monoclinic tungsten molybdenum silicide WMoSi4 (P2), Ta incorporated on the W sublattice (Ta(W)) (site 2 of 2), 1 out of 6 by DFT-PBEsol → calculated occupied-unoccupied gap 0.000 eV
monoclinic lead tin selenide Pb5SnSe6 (P2/m), In incorporated on the Pb sublattice (In(Pb)) (site 3 of 3), 1 out of 10 by DFT (LDA) → calculated occupied-unoccupied gap 0.000 eV
Al2B3N4P (Cm) by DFT-PBE → calculated occupied-unoccupied gap 0.297 eV
AlInGaPSb2 (P21) by AM05+U → calculated occupied-unoccupied gap 0.192 eV
trigonal Ge1 Si1 (P3m1), neutral Ge vacancy (V(Ge)) (site 1 of 4), 32-site supercell by DFT (LDA) → calculated occupied-unoccupied gap 0.000 eV
W3MoS4Se4 (Pmm2), neutral W vacancy (site 1 of 3), 24-atom cell by DFT-HSE06 (remark: doubtful: the moment doesn't fit the electron count, so bands are partly filled on this k-mesh) → calculated occupied-unoccupied gap 0.000 eV, total spin moment per cell 1.5 μB, largest on-site spin moment 0.192 μB
hexagonal Mo1 S2 Te2 W1 (P-6m2), neutral W antisite on the Te site (W(Te)), 24-site supercell by optB86b-vdW → calculated occupied-unoccupied gap 0.000 eV
orthorhombic O3 Si1 Zn1 (Imm2), N incorporated on the O sublattice (N(O)) (site 4 of 4), 1 out of 18 by PBE0@PBE → calculated occupied-unoccupied gap 3.184 eV, total spin moment per cell 1 μB, largest on-site spin moment 0.260 μB